First-principles data

We ran r²SCAN+D3(BJ) on the (11-20) surface of RbScHgBr6 (P312) (7.1 Å film) and found that its surface formation energy is 0.15 J/m². We ran DFT (PBEsol) on monoclinic Sc₃Te₄(001) surface (C2/m) (6.3 Å thick) and found that its surface formation energy is 0.98 J/m². When tetragonal As₃Sc₂Ti(110) surface (I4/mmm) (8.0 Å thick) is calculated with SevenNet-0 (machine-learned potential), the surface formation energy is 0.52 J/m². When hexagonal RuSb₂Y₆(101̄0) surface (P6̄2m) (21.1 Å thick) is calculated with DFT (PBEsol), the surface formation energy is 0.96 J/m². We ran DFT (PBEsol) on rhombohedral CrNSiTi(112̄0) surface (R3m) (8.7 Å thick) and found that its surface formation energy is 1.97 J/m². When monoclinic AgBiNi₃Sn₂(010) surface (Cm) (10.4 Å thick) is calculated with PET-OMat-S (machine-learned potential), the surface formation energy is 0.85 J/m². We ran r2SCAN meta-GGA on trigonal Pd₂Pt₃Zn₄(112̄0) surface (P3̄m1) (4.3 Å thick) and found that its surface formation energy is 1.47 J/m². We ran r2SCAN meta-GGA on orthorhombic BiInSe₃(001) surface (Pnma) (13.5 Å thick) and found that its surface formation energy is 0.10 J/m². We ran TM on the (0001) surface plane of hexagonal Pt (platinum) (P6₃/mmc) (11.5 Å thick) (remark: doubtful: it includes the strain energy of another functional's geometry) and found that its surface formation energy is 1.91 J/m². Experimentally, Pt (Fm-3m) has a mean surface energy of 2.28 J/m² (solid at melting point). When cubic CuMgNiY(110) surface (F4̄3m) (6.9 Å thick) is calculated with r²SCAN+rVV10, the surface formation energy is 1.32 J/m². We ran DFT (PBEsol) on orthorhombic BaO₅RhSr₂(010) surface (Immm) (5.9 Å thick) and found that its surface formation energy is 1.30 J/m². We ran mBEEF on tetragonal GeLaNi(100) surface (P4/nmm) (10.5 Å thick) (remark: doubtful: it includes the strain energy of another functional's geometry) and found that its surface formation energy is 1.01 J/m².